{"compound": "Si-O bond-breaking step in the wet etch of SiF3-OTi(OH)3 (cluster model of Ti silicate) by aqueous F⁻", "system": "associative pathway, 3 additional explicit waters, etchant concentration 1 mol/L", "method": "LC-ωPBE-D3(BJ)/SMD//B3LYP-D4", "remark": "this method missed its lab check; includes the metal's uptake of water; the metal may hold too few waters; forms with a further bridge, which can be much lower, were left out", "Gibbs energy of the third intermediate relative to the separated reactants (adduct, 25 °C) [kJ/mol]": -9.4, "Gibbs energy of the fourth transition state relative to the separated reactants (Si-O breaks, 25 °C) [kJ/mol]": 32.7, "Gibbs energy of the product complex relative to the separated reactants (25 °C) [kJ/mol]": 4.7}
{"compound": "Si-N bond breaking by OH⁻(aq) in SiCN modeled as a SiF3-N(CH3)2 cluster", "system": "associative pathway, 3 additional explicit waters, etchant concentration 1 mol/L", "method": "PBE0-D3(BJ)/SMD//B3LYP-D4", "remark": "this method missed its lab check", "Gibbs energy of the third intermediate relative to the separated reactants (adduct, 25 °C) [kJ/mol]": -68.7, "Gibbs energy of the product complex relative to the separated reactants (25 °C) [kJ/mol]": -109.7}
{"compound": "wet chemical oxidation of the Al-As bond in AlAs (cluster model AlCl2(H2O)-AsH2) by aqueous H2O2", "system": "stepwise oxidation mechanism, 3 additional explicit waters, etchant concentration 1 mol/L", "method": "r2SCAN-D4/SMD//B3LYP-D4", "remark": "this method missed its lab check; includes the metal's uptake of water; the metal may hold too few waters", "Gibbs energy of the third intermediate relative to the separated reactants (with the bond whole and a new group other than water on the metal, 25 °C) [kJ/mol]": -50.1, "Gibbs energy of the fourth transition state relative to the separated reactants (As-O forms, Al-As breaks and O-O breaks, 25 °C) [kJ/mol]": -19.9, "Gibbs energy of the product complex relative to the separated reactants (25 °C) [kJ/mol]": -404.2}